DFT results

Compound	System	Functional	Remark	Δz above the uppermost heavy atom of the adsorbate-free surface [Å]
1 ML H(fcc)/Ru(0001)	C atom (in C8H22N2Si; bonded to 3 C and N; C-C 1.52 to 1.53 Å, C-N 1.54 Å) of reacted SiH2(NHtBu)2 (turned into C8H23N2Si (with H from the slab, on Ru)), coverage 0.63 per nm²	r2SCAN+rVV10	other products may be lower	4.2
adsorbate-free cubic-phase TaN(100) with structural distortion	N atom (bonded to 2 C and Hf, and to Ta of the surface; N-C 1.47 to 1.48 Å, N-Hf 2.13 Å, N-surface Ta 2.37 Å) of intact adsorbed Hf(NEtMe)4, coverage 0.65 per nm²	r2SCAN+rVV10	the thin slab distorts; the surface is metastable, as it has a lower form	1.7
pristine RuAl(110)	Co atom (bonded to 5 C, and to 2 Al and 2 Ru of the surface) of intact adsorbed CoCp2, coverage 1.00 per nm²	r2SCAN+rVV10	partly dissociated, with a bond stretched by over 18%; may be in another magnetic state; at best metastable, as a reacted form is lower	1.9
Si(111) surface with each outermost Si atom capped by one H atom	F atom (bonded to Ta; F-Ta 1.88 Å; one of 4 alike) of intact adsorbed TaF5, coverage 0.87 per nm²	r2SCAN+rVV10	-	3.1
Ir(111), with a quarter layer of O in fcc hollows (2×2)	C atom (bonded to 3 H and C) of intact adsorbed (1,3-cyclohexadiene)(methylcyclopentadienyl)iridium, coverage 0.98 per nm²	r2SCAN+rVV10	partly dissociated, with a bond stretched by over 18%; a bond of the surface opens	2.5
clean β-Si3N4(0001) slab	F atom (bonded to Si of the surface; F-surface Si 1.58 Å) of reacted SF6 (split into F2S (on N) and 4 × F (on Si)), coverage 0.67 per nm²	r2SCAN+rVV10	the surface is metastable, as it has a lower form; other products may be lower	1.0
clean (-111)-oriented monoclinic HfO2 surface	F atom (in F4W; bonded to W, and to Hf of the surface; F-W 2.25 Å, F-surface Hf 2.06 Å) of the adsorbed product of the step WF5* → WF4* + F* (earlier: WF6 dissociates at its bond to F), coverage 0.76 per nm²	r2SCAN+rVV10	the product may have lower forms	0.7
uncovered (110) face of tungsten	C atom (bonded to N and 2 C, and to W of the surface; C-N 1.41 Å, C-C 1.42 to 1.45 Å, C-surface W 2.20 Å) of intact adsorbed benzotriazole, coverage 0.88 per nm²	r2SCAN+rVV10	-	2.1